Calculated properties

C in Fd$\bar{3}$m, (B$_{\mathrm{C}}$ + V$_{\mathrm{C}}$) complex, in its lowest form at each charge / DFT (r2SCAN) / (0/-1) acceptor level above the valence band 1.39 eV / linear pressure coefficient of ε(0/-1) − E$_{VBM}$ -2 meV/GPa / rate of change with pressure of E$_C$ − E$_T$ for the (0/-1) level 7 meV/GPa
gaseous iPr⁻, singlet, anion of: isopropyl radical / ωB97X-D3(BJ) (remark: more diffuse functions might bind the anion more; the ion is at best metastable) / minimum bond length d$_{min}$(C–H) 1.099 angstrom / max. C-H bond distance 1.129 angstrom / C–C bond distance 1.517 angstrom